DFT results

Calculations on the Ta(i) defect in monoclinic HfO2 (P21/c, #14) (q = +3) with DFT (r2SCAN) (remark: such values missed their lab check; the ground state's spin is unsure) yield an initial-state O 1s core-level binding-energy shift relative to the perfect crystal (single atom 2.0 Å from the defect center, lower value of the 2 inequivalent sites at that distance) of 1.16 eV, an initial-state chemical shift of the oxygen 1s binding energy, referenced to the perfect lattice, for the atom with the higher value of 2 distinct kinds lying 2.0 Å from the centre of the defect of 1.61 eV, an O 1s EB(defective) − EB(pristine), initial state only, single atom, 3rd highest value of 3 kinds of site at 2.1 Å from the defect centre of 1.06 eV, an O 1s BE shift vs. defect-free bulk in the initial-state approximation (single atom 2.1 Å from the defect centre, 2nd highest in value of 3 environments at this distance) of 1.33 eV, an initial-state ΔEB(O 1s), defective minus perfect crystal, for a single atom 2.1 Å from the defect centre (highest signed value of 3 site types there) of 1.40 eV and a ΔEB(O 1s) w.r.t. perfect bulk (initial-state approx., 1 atom, 2.3 Å from defect center) of 0.98 eV.
With HSE06 on r2SCAN geometries, we obtain for an O atom (bonded to 1 Ga and 3 Zn; 3.04 Å from the defect) at two interstitial H from a split H2 (charge 0; as one H on metal and a hydroxyl; the metals nearest to either H are Zn at 1.7 Å, In at 2.1 Å, Zn at 2.5 Å, Zn at 2.5 Å and In at 2.7 Å) in amorphous InGaZnO4 (cooled at 270 K/ps) (remark: such values missed their lab check; a learned potential made the glass) an oxygen-17 quadrupolar coupling C_Q of -2.20 MHz.
Calculations on the band of the skeletal bend at N bonded to two Al and two C (mixed with the symmetric Al-N stretch of N bonded to two Al and two C; one mode per cell) at the reacting site after the step SiMe3* → SiMe2* + Me* (earlier: SiMe3(NMe2) dissociates at its bond to NMe2) on pristine Al(111) slab (1.1 nm² supercell) with DFT (PBEsol) (remark: not checked against measurements; the product may have lower forms) yield an IR intensity per cell from the dynamic dipole normal to the surface of 2.4 km/mol.
Calculations on a free-standing (101) film of 6 cation layers cut from tetragonal (P42/nmc) ZrO2 (indexed on a 3.6 × 3.6 × 5.2 Å cell, with 2 H2O taken up on each face, doped with 1 Ge for Zr per 45 Å² cell, dopants in the outermost cation layer) with one-shot HSE06 on r2SCAN+rVV10 orbitals and geometries (remark: not checked against measurements) yield a ΔE_sol(Ge) (rutile GeO2 in, monoclinic ZrO2 out) of -0.107 eV per Ge.
With r2SCAN+rVV10//rev-vdW-DF2, we obtain for AlH(CH3) adsorbed on Al-terminated NiAl(100) (remark: the same calculation in rev-vdW-DF2 missed its lab check) an energy of formation from Al(s) and CH4(g) of -0.85 eV.
With DFT (r2SCAN), we obtain for Al_In + F near the interface of amorphous HfO2 on amorphous In2O3 (0.3 Å from interface 1 on the amorphous In2O3 side) (remark: one site in one model; shallow levels aren't counted; the passivant doesn't stay bonded at the defect; its depth differs with its charge) a thermodynamically stable charge state with EF at the valence band maximum of amorphous In2O3 of 0.00 e and a stable charge state with the Fermi level at the conduction band minimum of a-In2O3 of -1 e.
With HSE06 (relaxed in HSE06), we obtain for the F dopant at the O site of amorphous Ga-Zn-O with cation ratio Ga:Zn = 1:1 (at the oxygen site bound to gallium at 1.92 and 1.96 Å and to zinc at 2.00 and 2.21 Å prior to defect formation) (remark: a learned potential made the glass; not checked against measurements; one site in one model) a Fermi level, counted upwards from the conduction band minimum, at which the ion takes two electrons and parts into a neutral O vacancy and a distant ion (charge +1) of 0.39 eV.
With hybrid DFT (HSE06), we obtain for the oxygen vacancy with an added nitrogen atom near the interface of monoclinic HfO2(001) deposited on amorphous SiO2 (0.6 Å from interface 1 on the amorphous SiO2 side) (remark: one site in one model; the defect moves or rebonds away from this site) a M_tot (spin) for charge state +1 of 0.00 μ_B, a length of the shortest bond formed by the N atom, with O, charge state +1 of 1.496 Å and a Q(N) from IAO analysis, charge state +1 of -0.61 e.
With LAK on r2SCAN geometries, we obtain for an O atom (bonded to 1 Ga and 2 Zn; 3.22 Å from the defect) at an O vacancy holding one H (charge +1; as H on metal; the missing O was bonded to 1 Ga and 3 Zn; nearest metals Zn at 1.8 Å, Zn at 1.8 Å, Zn at 2.7 Å, Zn at 2.9 Å and Ga at 2.9 Å) in amorphous indium gallium zinc oxide with an atomic ratio of In:Ga:Zn = 1:3:6 (remark: such values missed their lab check; a learned potential made the glass; includes a lasting rearrangement of the glass) an oxygen-17 quadrupolar coupling C_Q of 4.03 MHz.
With transition-state theory on RPBE with r2SCAN+rVV10's prefactor, we obtain for a single Bi adatom on Ru(0001) (remark: the same calculation in r2SCAN+rVV10 missed its lab check on barriers) an adatom hop rate per path along the easy diffusion direction at 25 °C of 2.7e+10 s⁻¹.
Calculations on hydrogen interstitial defect in amorphous In-Sn-Zn oxide of metal composition In:Sn:Zn = 3:1:2 (145-atom cell, configuration 6, Fermi energy at the conduction band edge, ½H2 reference) with HISS (remark: a learned potential made the glass; the activation energy is too high, to judge by measurements on In-Ga-Zn oxides) yield a formation energy of the most stable site plus percolation barrier for migration, charge +1 of 0.30 eV.
With DFT (r2SCAN), we obtain for the Cr(Al) defect in ScAl (Pm-3m, #221) (chemical-potential range limited by precipitation of the pure elements or by vacancies forming spontaneously, without other compounds as competing phases) (remark: not checked against measurements) a heat of solution of bulk chromium at the Sc-rich limit of -0.07 eV and a heat of solution of bulk chromium at the Al-rich limit of 0.91 eV.
With DFT (r2SCAN), we obtain for Mo at the Ir(111)/α-Al2O3(0001) coincidence interface with Al-terminated α-Al2O3 (solute occupying the most compressed Ir site, one per 0.77 nm², surface cells matched 3:1, rotated by 30°, Al2O3 strained -1.1% and -1.1%) (remark: not checked against measurements; an idealized interface, with no sites tried inside the Al2O3; the cell's two interfaces act on each other across the thin layer) an energy of the segregated solute minus that of the solute on a substitutional site in bulk Ir of -0.37 eV.
Calculations on a Ga atom (neighbours O at 1.84, 1.89, 1.96 and 2.04 Å; H at 1.69 Å; nearest metal In at 3.15 Å; 1.69 Å from the defect) at interstitial H (charge -1; as H on metal; nearest metals Ga at 1.7 Å, In at 2.0 Å, Ga at 2.6 Å, In at 3.6 Å and Ga at 3.7 Å) in amorphous ternary oxide containing indium and gallium in a mole ratio of 3 to 1 with LAK ΔSCF on r2SCAN geometries (remark: not checked against measurements; a learned potential made the glass; usually not the lowest form at this charge; without the cell's charged background, about 0.2 eV higher per unit of positive charge) yield a Ga 2p core-level binding energy shift relative to the Ga average in the defect-free film of -0.38 eV.
Calculations on an In atom (bonded to 5 O; 3.95 Å from the defect) at an O vacancy (charge 0; the missing O was bonded to 1 In and 3 Zn; nearest metals Zn at 1.5 Å, Zn at 2.0 Å, Zn at 2.4 Å, In at 2.5 Å and Zn at 3.1 Å) in amorphous ternary oxide containing indium and zinc in a mole ratio of 1 to 5 with LAK on r2SCAN geometries (remark: such values missed their lab check, which had only other elements; a learned potential made the glass) yield a ¹¹⁵In quadrupolar coupling constant C_Q of -142 MHz.
Calculations on the reaction NH3(g) → NH2* + H* (dissociative adsorption) at the two atoms of one dimer (bare Ge and bare Ge) on otherwise Cl-covered Ge(001)-2×1 (2.56 nm² cell) with r2SCAN+rVV10 (remark: not checked against measurements) yield a pre-reaction adsorption energy, negative when bound of -1.85 eV and a reaction energy with the separated reactants as the zero of energy, to the product of -1.29 eV.
With DFT (r2SCAN), we obtain for Y diffusion by exchange with a vacancy in CoSi2 (Fm-3m, #225) (substituting for Co, as a complex with a vacant Co site) (remark: in the lowest pair an atom of Si has filled the Co vacancy and left its own site empty) a net atomic charge of Y from Bader analysis, lowest-energy state of 1.53 e, a μ(Y) in the lowest-energy state of 0 μ_B, a defect relaxation volume in the ground state of 17.6 Å^3, a closest Y-Co contact in the lowest-energy structure of 2.65 Å and a closest Y-Si contact in the lowest-energy structure of 2.65 Å.
With PBE0-D3(BJ) on r2SCAN+rVV10 geometries, we obtain for the reaction Te-O + H2O → Te-OH + H-O of one molecule with one Te-O bond in amorphous-phase TeO2 (one site chosen for a low-lying TS, d(Te–O) = 2.11 Å, ∠Te–O–Te = 125°, 4 O on the attacked Te, 2 Te on the leaving O) (remark: a learned potential made the glass) a calculated zone-centre energy gap of the cell prior to the molecule's arrival of 4.59 eV, a calculated Eg (supercell, Γ, pre-reaction complex) of 4.75 eV, a calculated HOMO–LUMO gap of the transition-state cell at Γ of 4.40 eV and a calculated Eg(Γ) of the product cell of 4.25 eV.
With HSE06+D3(BJ), we obtain for an O vacancy near the interface of amorphous HfO2 on monolayer WSe2 (6.3 Å deep in the a-HfO2 layer measured from interface 1, bonded to 3 Hf) (remark: one site in one model; a nearby site is lower; a lower state of another sort isn't counted; includes a wider rearrangement of the stack; not converged with the cell's size; a lower structure may be missing; this method missed its lab check) an effective U for charge state +1 of -0.17 eV.
Calculations on interstitial Be in amorphous TiN (relaxation started from the biggest holes in the network, averaged over sites) with PBEsol on r2SCAN geometries (remark: not checked against measurements; a learned potential made the glass) yield a heat of solution relative to bulk Be of -0.48 eV.
Calculations on an ordered alloy with Si on 1 of 8 P sites in InP (F-43m) (neutral In8P7Si cell of symmetry F-43m, in tension along [111], other stresses relaxed) with DFT (r2SCAN) yield an ε_trans (⊥ load, ⊥ [1-10]) at ε_axial = +1% of -0.3 %, an ε_trans (⊥ load, ⊥ [1-10]) at ε_axial = +2.5% of -0.7 %, an ε_trans (⊥ load, ⊥ [1-10]) at ε_axial = +5% of -1.3 %, an ε_trans (⊥ load, ⊥ [1-10]) at ε_axial = +7.5% of -1.8 %, an ε_trans (⊥ load, ⊥ [1-10]) at ε_axial = +10% of -2.2 % and an ε_trans (⊥ load, ⊥ [1-10]) at ε_axial = +12.5% of -2.4 %.
With r2SCAN+rVV10, we obtain for the band of the rock of NH2 bonded to Si (mixed with the wag of NH2 bonded to Hf and Si; the higher in wavenumber of 2 such; one mode per cell) at the reacting site after the step N-H* + HfCl4 → N-HfCl3* + HCl on amorphous Si3N4 surface terminated with 4.3 NH2 and 4.3 NH groups per nm² (1.2 nm² supercell) (remark: such values missed their lab check in r2SCAN+rVV10; one small patch, and a learned potential made the glass; the product may have lower forms) a harmonic vibrational frequency of 884 cm^-1.
With optB88-vdW//rev-vdW-DF2, we obtain for CH3CH(CH3)CH3 adsorbed on Al-terminated D023-ZrAl3(110) (remark: the same calculation in rev-vdW-DF2 missed its lab check) an E_ads (negative if bound) of -0.43 eV and an E_f (vs. CH4(g), H2(g)) of 1.47 eV.
With HSE06 on r2SCAN geometries, we obtain for an H atom (neighbours In at 1.86 Å (which has 5 O), In at 1.93 Å (5 O); nearest O at 2.47 and 2.51 Å) at an O vacancy with one H 3.3 Å away (charge 0; as H on metal; the missing O was bonded to 3 In; the metals nearest to the vacant site are In at 1.6 Å, In at 2.1 Å, In at 2.4 Å, In at 3.1 Å and In at 3.8 Å) in In2O3 with an amorphous structure (remark: not checked against measurements; a learned potential made the glass; this form is never the stable one in HSE06) an isotropic hyperfine constant A_iso of ¹H of 10.1 MHz, an A_min(¹H) (hyperfine principal value of smallest magnitude) of 9.1 MHz, a middle eigenvalue of the ¹H hyperfine matrix (ordered by magnitude) of 9.4 MHz and a largest-magnitude eigenvalue of the ¹H hyperfine matrix of 12.0 MHz.
Calculations on the reaction Rh(hfac)(CO)2* → Rh(CO)2* + hfac* on Rh(211) precovered with 5.6 Al per nm² (1.78 nm² cell, hfac: hexafluoroacetylacetonate) with optB88-vdW//rev-vdW-DF2 (remark: the same calculation in rev-vdW-DF2 missed its lab check on clean surfaces' barriers; it may split as it lands; DFT didn't follow the whole path) yield a forward activation barrier from the adsorbed reactant of 2.09 eV.
With harmonic transition-state theory on RPBE//rev-vdW-DF2, we obtain for the reaction Mo(CH2CHCH2)Cp(CO)2* → Mo(CH2CHCH2)Cp(CO)* + CO* on Mo(321) (remark: an adsorbate's ring lies on the surface, and has nearly left its metal) a base-10 logarithm of the forward reaction rate constant in s⁻¹ at 200 °C of 9.6, a base-10 logarithm of the forward reaction rate constant in s⁻¹ at 300 °C of 10.3, a base-10 logarithm of the forward reaction rate constant in s⁻¹ at 400 °C of 10.8 and a log10 of the reverse rate coefficient in s⁻¹ per surface site at 300 °C, for unit coverages of the reacting species of -0.4.
With DFT (r2SCAN), we obtain for an In atom (bonded to 5 O and 1 H; to 5 O without the defect; 2.27 Å from the defect) at interstitial H (charge -1; as H on metal; nearest metals Zn at 1.7 Å, Zn at 1.9 Å, In at 2.3 Å, Zn at 2.5 Å and Zn at 3.1 Å) in amorphous In-Ga-Zn oxide (In:Ga:Zn = 5:1:6) (remark: not checked against measurements; a learned potential made the glass; usually not the lowest form at this charge; includes a lasting rearrangement of the glass; without the cell's charged background, about 0.2 eV higher per unit of positive charge; with the core hole its sign may differ) an In 1s binding energy shift in the initial-state approximation, relative to the In mean in the pristine film of -0.04 eV and an initial-state In 1s core-level shift (CLS) from the same atom's binding energy in the pristine structure of 0.12 eV.
With DFT (r2SCAN), we obtain for a N(i)-Sc(Al) pair in 2H-AlN (charge -1, Cs symmetry, local vibrational mode: the highest of 2) a harmonic frequency of 1136 cm^-1, a harmonic frequency ω with nitrogen-15 substituted for the defect's nitrogen-14 atom of 1119 cm^-1 and a harmonic LVM frequency (¹⁵N instead of ¹⁴N on one atom 1.48 Å away from the defect nitrogen) of 1119 cm^-1.
With r2SCAN with HSE06 band edges + a polaron self-interaction correction, we obtain for the Ba(Al) defect in InAl3P4 (P-43m, #215) (chemically ordered alloy, growth conditions giving the lowest formation energy, Δμ(Ba) = -2.41 eV, Δμ(Al) = -1.19 eV with respect to elemental Ba and Al) (remark: not converged with the cell's size; not checked against measurements) a defect formation energy at the valence band maximum (q = 0) of 3.46 eV.
Calculations on the As(i) defect in cubic GaAs (total magnetic moment 0 μB for q = +1 and 1 μB for q = 0, metastable configuration at q = +1) with hybrid DFT (HSE06) (remark: such energies were too low in their lab check) yield an Eem for electron capture at q = +1 (vertical, if radiative) of 0.81 eV, an E_opt (vertical), electron photoionization to the conduction band from charge 0 of 1.16 eV, a photon energy of vertical emission on hole capture at charge 0, if radiative of 0.19 eV and an E_abs for hole photoemission to the valence band from q = +1 (vertical) of 0.54 eV.
With HISS + transition-state theory with a kT/h prefactor, we obtain for the oxygen vacancy near the interface between amorphous Al2O3 and SnO(001) (1.7 Å into the amorphous Al2O3 from interface 1, total charge +1, reaction: H in the O vacancy → the vacancy + H on a nearby anion) (remark: one path at one site in one model; the products have a lower arrangement; not checked against measurements) a log10 kr (s⁻¹, ZPE-corrected, T = 125 °C) of 7.5 and a log10 kr (s⁻¹, ZPE-corrected, T = 400 °C) of 9.9.
Calculations on a Ti(Hf)-N(O) pair in HfZrO4 (Pc, #7) (ordered alloy, lowest-energy configuration for each charge state) with DD-r2SCAN (remark: not checked against measurements) yield a P_min (q = +3, EF at VBM), lowest principal value of the elastic dipole tensor Pij (P > 0 for expansion) of -4.6 eV, an intermediate principal double-force moment of the defect (elastic dipole, positive = expansive), charge +3, Fermi level at the top of the valence band of -0.2 eV and a largest elastic dipole eigenvalue at charge +3, Fermi energy at the valence-band maximum (positive if the lattice expands) of 8.4 eV.